First-principles data

r²SCAN predicts that FE-phase ZrO2 (Pca21) with [Y] = 12.5% of cation sites, compensating [V_O] = 3.12% of O sites and the dopants filling consecutive cation c-planes one by one (stress-free, Zr28Y4O62 cell, single domain, axis 1 the long one and 3 along the polarization as counted from fluorite) (remark: not checked against measurements; the polar phase is strongly distorted) has a stiffness matrix element C44 of 62 GPa, a stiffness matrix element C55 of 58 GPa and a stiffness matrix element C66 of 76 GPa.
PBE0-D3(BJ)//ωB97X-D3(BJ) gives the gas-phase dissociative electron attachment e⁻ + CFCl2 → CFCl + Cl⁻ (remark: not checked against measurements) a thermochemical threshold at 0 K of -0.71 eV.
HISS gives V_O in amorphous In-Zn-O (In:Zn = 1:2 at. ratio) (remark: a learned potential made the glass; not checked against measurements) a standard deviation among samples of the long-range migration barrier measured from the deepest site, charge +2 of 0.18 eV.
ωB97M-V//ωB97X-D3(BJ) gives gaseous BBr2 a ground-state spin multiplicity of 2.